First-principles data

Q: What does phonons alone in r2SCAN, at 300 K give for Nb2Zn5Ga (I4/mmm, tetragonal)?
A: The electron mean free path λ at 300 K (r2SCAN) is 19.4 nm.

Q: What does phonons alone in r2SCAN, at 300 K give for CaPdH2 (P4/mmm, tetragonal)?
A: The electron mean free path λ at 300 K (r2SCAN) is 16.3 nm.

Q: What does phonons alone in r2SCAN, at 300 K give for SrPd2Ag3 (Amm2)?
A: The electron mean free path λ at 300 K (r2SCAN) is 25.6 nm.

Task: estimate the phonons alone in r2SCAN, at 300 K result for LiHoIn2 (Cmcm, orthorhombic).
Answer: electron mean free path λ at 300 K (r2SCAN) 8.5 nm

Q: What does phonons alone in r2SCAN, at 300 K give for SrCaN (R3m, rhombohedral)?
A: The electron mean free path λ at 300 K (r2SCAN) is 36.2 nm.

Task: estimate the phonons alone in r2SCAN, at 300 K result for Ta5As4 (I4/m, tetragonal).
Answer: electron mean free path λ at 300 K (r2SCAN) 6.8 nm

Task: estimate the phonons alone in r2SCAN, at 300 K result for SrRuP (P4/nmm).
Answer: electron mean free path λ at 300 K (r2SCAN) 10.4 nm

Task: estimate the phonons alone in r2SCAN, at 300 K result for LiNi2Si (Fm-3m).
Answer: electron mean free path λ at 300 K (r2SCAN) 13.7 nm

Q: What does phonons alone in r2SCAN, at 300 K give for BaInSn (P-6m2, hexagonal)?
A: The electron mean free path λ at 300 K (r2SCAN) is 4.3 nm.

Task: estimate the phonons alone in r2SCAN, at 300 K result for Y2PS (R-3m, rhombohedral).
Answer: electron mean free path λ at 300 K (r2SCAN) 10.7 nm

Q: What does phonons alone in r2SCAN, at 300 K give for HoCd (Pm-3m)?
A: The electron mean free path λ at 300 K (r2SCAN) is 4.4 nm.

Task: estimate the phonons alone in r2SCAN, at 300 K result for LaYAg2 (Fm-3m, cubic).
Answer: electron mean free path λ at 300 K (r2SCAN) 4.8 nm

Q: What does phonons alone in r2SCAN, at 300 K give for TiTcAs2 (Pmc21)?
A: The electron mean free path λ at 300 K (r2SCAN) is 2.1 nm.

Task: estimate the phonons alone in r2SCAN, at 300 K result for L21 ScNi2Al.
Answer: electron mean free path λ at 300 K (r2SCAN) 7.3 nm

Q: What does phonons alone in r2SCAN, at 300 K give for β1-NiZn?
A: The electron mean free path λ at 300 K (r2SCAN) is 28.1 nm.

Task: estimate the phonons alone in r2SCAN, at 300 K result for Ti3N2H (Immm, orthorhombic).
Answer: electron mean free path λ at 300 K (r2SCAN) 4.4 nm

Q: What does phonons alone in r2SCAN, at 300 K give for LiPtBi2 (P-3m1, trigonal)?
A: The electron mean free path λ at 300 K (r2SCAN) is 11.4 nm.

Q: What does phonons alone in r2SCAN, at 300 K give for NiZnAs (F-43m, cubic)?
A: The electron mean free path λ at 300 K (r2SCAN) is 5.3 nm.

Q: What does phonons alone in r2SCAN, at 300 K give for ThBeC (P63/mmc, hexagonal)?
A: The electron mean free path λ at 300 K (r2SCAN) is 19.1 nm.

Task: estimate the phonons alone in r2SCAN, at 300 K result for Nb3Re (P4/mmm, tetragonal).
Answer: electron mean free path λ at 300 K (r2SCAN) 13.0 nm

Task: estimate the phonons alone in r2SCAN, at 300 K result for Ca2CdIn (Fm-3m, cubic).
Answer: electron mean free path λ at 300 K (r2SCAN) 8.2 nm

Q: What does phonons alone in r2SCAN, at 300 K give for PdSbTe (P213, cubic)?
A: The electron mean free path λ at 300 K (r2SCAN) is 7.8 nm.

Task: estimate the phonons alone in r2SCAN, at 300 K result for YbZnSn (P63mc, hexagonal).
Answer: electron mean free path λ at 300 K (r2SCAN) 25.9 nm

Task: estimate the phonons alone in r2SCAN, at 300 K result for Ti2AlC MAX phase.
Answer: electron mean free path λ at 300 K (r2SCAN) 15.6 nm